Task: estimate the r2SCAN+U result for CaNiMoO(PO4)2 [Pnma].
Answer: shear modulus 42.2 GPa, Young's modulus 108 GPa, Poisson ratio 0.28, density 3.83 g/cm³, hydrostatic bulk modulus 72.3 GPa and universal anisotropy index 1.7

Task: estimate the r²SCAN result for strontium indium germanide (Sr2In3Ge2) [C2/m].
Answer: colour CIELAB (L*) 83, colour CIELAB (a*) -2, colour CIELAB (b*) 0.00 and colour CIELAB (C*) 2

Task: estimate the r²SCAN result for AgNpTiS4 [Imma].
Answer: volume 22.4 Å³ per atom

Q: What does r²SCAN give for wurtzite-stannite Cu2MnGeS4?
A: The mean spins with what they induce (Mn) is 5 μB.

Q: What does r²SCAN give for TaCo2Ir [I-4m2]?
A: The nearest neighbours (Co–Ir) is 2.65 Å and the nearest neighbours (Ta–Co) is 2.65 Å.

Q: What does r2SCAN+rVV10 give for Cu3WTe4 [P-43m]?
A: The permittivity at 633 nm (ε1) is 17 and the permittivity at 633 nm (ε2) is 14.

Q: What does r²SCAN give for the Sc-Ag-In compound ScAgIn [P63/mmc]?
A: The electrons per atom (filled shells, In 5p) is 2.7 and the band centre from the Fermi level (filled shells, In 5p) is -2.45 eV.

Q: What does r²SCAN give for Ba2Cu(AsO4)2 [P-1]?
A: The elastic constant (C24) is 7.6 GPa, the elastic constant (C25) is -4.7 GPa, the elastic constant (C26) is -9.5 GPa, the elastic constant (C34) is 18.8 GPa, the elastic constant (C35) is -3.4 GPa and the elastic constant (C36) is 1.3 GPa.

Q: What does r²SCAN give for copper chromium zirconium sulfide (CuCrZrS4) [Imma]?
A: The largest spin moment within a sphere is 2.76 μB and the best other order less best altermagnet is -26 meV per magnetic atom.

Task: estimate the r2SCAN+rVV10 result for C13H20Br2N4Ni [P-1].
Answer: electron mass (at 2° from b) 34 m_e

Task: estimate the r²SCAN result for Sc6AsS4 [Cmcm].
Answer: states at the Fermi level 0.63 per eV per atom

Q: What does r²SCAN give for lanthanum hafnium oxide (La4Hf3O12) [P-1]?
A: The electrons per atom (filled shells, O 2p) is 4.8 and the band centre from the valence band top (filled shells, O 2p) is -1.77 eV.

Q: What does r2SCAN+U give for Fe2Mo2O7(SeO3)2·H2O [C2/c]?
A: The electron effective mass is 30.00 electron masses.

Q: What does r²SCAN give for lanthanum palladium platinum germanide (La2PdPtGe4) [Amm2]?
A: The elastic constant (C11) is 165 GPa, the elastic constant (C12) is 58.7 GPa, the elastic constant (C13) is 80.6 GPa, the elastic constant (C22) is 145 GPa, the elastic constant (C23) is 80.2 GPa and the elastic constant (C33) is 169 GPa.

Task: estimate the r²SCAN result for the Sc-Pt-Au compound Sc2Pt5Au [Pbam].
Answer: states at the Fermi level 0.41 per eV per atom

Q: What does r2SCAN+rVV10 give for C14H40Si6 [P-1]?
A: The calculated least direct gap is 5.18 eV.

Task: estimate the r²SCAN result for calcium indium ruthenium oxide (Ca2InRuO6) [C2/m].
Answer: bulk over shear modulus 2.59, longitudinal sound speed 6.87 km/s, transverse sound speed 3.47 km/s, mean sound speed 3.89 km/s, Debye temperature 501 K and minimum lattice thermal conductivity 1.4 W/(m K)

Task: estimate the r²SCAN result for Hf4Co2AsP [Pm].
Answer: volume 16.5 Å³ per atom

Task: estimate the r²SCAN result for the Fe-Pd-Pt compound Fe3PdPt2 [Imma].
Answer: elastic constant (C44) 102 GPa, elastic constant (C55) 135 GPa and elastic constant (C66) 99.5 GPa

Q: What does r²SCAN give for MgP2O6 [C2/c]?
A: The elastic constant (C11) is 94.3 GPa, the elastic constant (C12) is 33.9 GPa, the elastic constant (C13) is 36.7 GPa, the elastic constant (C22) is 145 GPa, the elastic constant (C23) is 62.8 GPa and the elastic constant (C33) is 114 GPa.

Task: estimate the r²SCAN result for yttrium nickel telluride (Y6Ni2Te) [Immm].
Answer: interband ε2 (0.5 eV) 72, interband ε2 (0.75 eV) 48, interband ε2 (1 eV) 36, interband ε2 (1.25 eV) 24, interband ε2 (1.5 eV) 19 and interband ε2 (2 eV) 14

Q: What does r²SCAN give for the Fe-Rh-Zn compound FeRh5Zn4 [P4/mmm]?
A: The field gradient Vzz (Fe) is 0.85 ×10²¹ V/m² and the field gradient's asymmetry (Fe) is 0.00.

Q: What does r²SCAN give for PuFe2GeC [Cmcm]?
A: The electrons per atom (filled shells, Pu 6d) is 2.6, the electrons per atom (filled shells, Pu 5f) is 5.2, the band centre from the Fermi level (filled shells, Pu 5f) is -1.33 eV, the electrons per atom (filled shells, Fe 3d) is 6.7, the band centre from the Fermi level (filled shells, Fe 3d) is -2.73 eV and the electrons per atom (filled shells, Ge 4s) is 1.3.

Q: What does r2SCAN+rVV10 give for Cs2NbBr2Cl4 [I4/mmm]?
A: The volume is 31.3 Å³ per atom.